Q: What does HSE06 ΔSCF on r2SCAN geometries give for an O atom (neighbours Ga at 1.89 Å (which has 4 O), Ga at 2.15 Å (5 O), In at 2.22 Å (5 O), In at 2.38 Å (4 O); 2.68 Å from the defect) at interstitial H (charge -1; as H on metal; nearest metals Ga at 1.7 Å, In at 1.8 Å, Ga at 2.7 Å, In at 3.1 Å and Ga at 3.3 Å) in amorphous In-Ga-O with In:Ga = 1:1 (remark: not checked against measurements; a learned potential made the glass; usually not the lowest form at this charge; includes a lasting rearrangement of the glass; without the cell's charged background, about 0.2 eV higher per unit of positive charge)?
A: The O 1s core-level binding energy shift relative to the O average in the defect-free film is 0.52 eV.

Q: What does r²SCAN give for the Liᵢ–Va_Ge complex in germanium (total magnetization (μB): 1 for q = -2, 0 for q = -3) (remark: less sure for a partly filled level; depends on the cell's size; such values missed their lab check)?
A: The E_rel (q = -2, from the q = -3 geometry) is 0.03 eV, the electron–phonon coupling strength (Huang–Rhys factor) in charge state -2, from the geometry of charge state -3 is 1.9, the energy of the effective phonon mode at charge -2, 1D configuration coordinate for the -2/-3 transition is 14 meV, the E_rel (q = -3, from the q = -2 geometry) is 0.04 eV, the electron–phonon coupling strength (Huang–Rhys factor) in charge state -3, from the geometry of charge state -2 is 2.5 and the energy of the effective phonon mode at charge -3, 1D configuration coordinate for the -2/-3 transition is 17 meV.

Q: What does LDA on r2SCAN+rVV10 geometries give for the short-circuited Ir/o-Hf₀.₅Zr₀.₅O₂/Ir heterostructure (polar Pca2_1 phase, all layers (111)-oriented) (6 cation planes thick, ordered alloy, fcc Ir strained to fit the film, abrupt single-domain model, polarization counted from cubic fluorite, with 1/2 O removed and 1/2 N added for each outermost cation at its top interface, polarized toward the top interface) (remark: not checked against measurements; includes any change in the interface's reconstruction)?
A: The energy change from the stoichiometric interface (relative to O2 and N2 at 0 K, uncorrected) is 2.51 eV per O replaced.

Q: What does HSE06 on r2SCAN geometries give for an In atom (bonded to 5 O; 3.89 Å from the defect) at an O vacancy (charge 0; the missing O was bonded to 2 In and 1 Ga; nearest metals In at 1.5 Å, In at 2.0 Å, Ga at 2.1 Å, Ga at 3.2 Å and Zn at 3.4 Å) in a-InGaZnO (In:Ga:Zn = 2:1:2) (remark: such values missed their lab check, which had only other elements; a learned potential made the glass)?
A: The ¹¹⁵In C_Q is -208 MHz.

Q: What does r2SCAN-D4//ωB97X-D3(BJ) give for the pre-reaction complex of the gas-phase oxidative addition Ru(CH₂CHCHCH₂)(CO)₂ + CH₃CH₂I → Ru(CH₂CHCHCH₂)(C₂H₅)I(CO)₂ (2S+1 = 1) (remark: not checked against measurements)?
A: The enthalpy relative to the separated reactants at 298 K is -83.9 kJ/mol.

Task: estimate the RPBE//rev-vdW-DF2 result for the reaction MoOF4* → MoOF3* + F* on Mo(110) precovered with 10.7 F per nm² (1.12 nm² cell) (remark: the layer has a lower arrangement that the search missed; the layer rearranges into a higher form than its reference, and a lower one may exist).
Answer: saddle-point energy with respect to the gaseous reactant -0.38 eV and TS energy shift, covered minus clean surface, gas-referenced 1.26 eV

Task: estimate the RPBE result for Ti replacing Si at the Σ3 (112)[11̄0] symmetrical tilt grain boundary in C1 CoSi₂ (1 solute atom per 1.04 nm²) (remark: not checked against measurements).
Answer: segregation energy at the most stable site, relative to a substitutional site in bulk CoSi₂ (negative = favorable segregation) -0.61 eV

Q: What does r²SCAN give for the recoil ejection of Cu from the surface of Cl-modified Cu(110) (16.7 Cl nm⁻² added to the bare surface) (outward kick perpendicular to the surface on the Cu atom (2 Cu-Cu plus 4 Cu-Cl surface bonds, 1.65 Å below the top atom), 0.72 nm² supercell at 0 K)?
A: The mean copper-copper bond length to the surface before the kick is 2.69 Å, the mean copper-chlorine bond length to the surface before the kick is 2.34 Å, the q(Cu) of the kicked atom (Bader partitioning, before recoil) is 0.66 e, the average Bader charge on the bonded Cl neighbours prior to recoil is -0.55 e and the average Bader charge on the bonded Cu neighbours prior to recoil is 0.62 e.